Calculated properties

Ag2ZnGeS4 [Pc] was studied in DFT-PBEsol, where its computed E$_g$ equals 0.97 eV. Experiment gives Ag2ZnGeS4 (phase not stated) a band gap of 2.5 eV (powder). Within GW (G₀W₀@PBEsol), rhombohedral Al$_2$B$_3$N$_5$ [R3m, #160] is found to have a computed E$_g$ of 3.98 eV. Within TASK, tetragonal RbLiMgS$_2$ [I$\bar{4}$m2, #119] is found to have a computed E$_g$ of 5.21 eV. Within HSE12s, rhombohedral Pr$_2$AlNiO$_6$ [R$\bar{3}$, #148] (remark: doubtful: the run may have ended in a false, metastable or unconverged electronic or spin state) is found to have a computed E$_g$ of 0.00 eV. Within optB86b-vdW, trigonal HfZrS$_3$Te [P3m1, #156] (under biaxial strain of +1.5% in the (0001) plane) is found to have a computed E$_g$ of 0.00 eV. Within hybrid DFT (HSE06), cubic ordered PdAl$_{0.25}$Ga$_{0.75}$ [Im$\bar{3}$m, #229] is found to have a computed E$_g$ of 0.00 eV. Ta2CAs [R3m] was studied in hybrid DFT (HSE06), where its computed E$_g$ equals 0.00 eV. rhombohedral LaScS$_2$ [R$\bar{3}$m, #166] was studied in hybrid DFT (HSE06), where its computed E$_g$ equals 0.00 eV. orthorhombic WSi$_3$C$_4$ [Amm2, #38] was studied in r²SCAN+SOC, where its computed E$_g$ equals 0.00 eV. Within LDA (VWN), orthorhombic TiNb$_2$Al$_9$ [Fmmm, #69] (at a pressure of 7.5 GPa) is found to have a computed E$_g$ of 0.00 eV. Within DFT-PBEsol, rhombohedral RbSr$_2$O$_6$I [R$\bar{3}$, #148] is found to have a computed E$_g$ of 2.62 eV. Within hybrid DFT (HSE06), rhombohedral CdAlPSe [R3m, #160] (lattice fixed to that of ZnAlPSe) is found to have a computed E$_g$ of 2.61 eV. Within DFT-PBEsol, Nb2V2CN3 [P3m1] is found to have a computed E$_g$ of 0.00 eV. tetragonal bismuth antimonate [I4$_1$/a, #88] was studied in hybrid DFT (HSE06), where its computed E$_g$ equals 3.72 eV. Within DFT-PBEsol, tetragonal zinc monoxide [I4cm, #108] (under biaxial strain of -3% in the (110) plane) is found to have a computed E$_g$ of 1.01 eV. In the lab, unstrained ZnO (P63mc) shows a band gap of 3.2 eV (bulk). Within mBEEF, rhombohedral Zn$_2$Ga$_2$O$_5$ [R3m, #160] (under biaxial strain of +3% in the (10$\bar{1}$0) plane) is found to have a computed E$_g$ of 1.59 eV.